{"compound": "tetragonal LiNaGa₂S₄", "space_group": "I4̄, #82", "method": "PBE0", "elastic constant C44 [GPa]": 29.24, "maximum phonon frequency at Γ (simulation cell) [1/cm]": 367.0, "ν_H": 0.321, "v_L (polycrystal) [km/s]": 4.885, "polycrystalline transverse sound velocity [km/s]": 2.508, "Debye temperature (elastic) [K]": 299.6}
{"compound": "CuInPd", "space_group": "P21/m", "method": "MACE-MPA-0 (machine-learned potential)", "remark": "without LO-TO splitting", "highest phonon wavenumber at q = 0 (without LO–TO splitting) [1/cm]": 184}
{"compound": "GaAlAsSb", "space_group": "R3m", "system": "-3% biaxial strain in the (0001) plane, other dimensions held", "method": "N12-SX", "calculated minimum direct energy gap [eV]": 0.456}
{"compound": "cubic KSrMg₄", "space_group": "F4̄3m, #216", "method": "r2SCAN", "v_L (polycrystal) [km/s]": 4.599, "polycrystalline transverse sound velocity [km/s]": 2.647, "Debye temperature (elastic) [K]": 274.6}